DFT results

Calculations on C substituting for Si at the coincidence interface of Si-terminated NiSi2(111) with Ti-terminated TiN(111) (one solute atom per 0.88 nm², matched at 7:12 surface cells, rotated by 10.9°, TiN strained by -2.8% and -2.8%) with DFT-r2SCAN (remark: not checked against measurements; an idealized interface, with no sites tried inside the TiN; the conductor would break within itself first) yield a free-surface segregation energy from a substitutional site in bulk NiSi2 (negative if bound) (solute on the NiSi2 fracture surface) of -0.24 eV.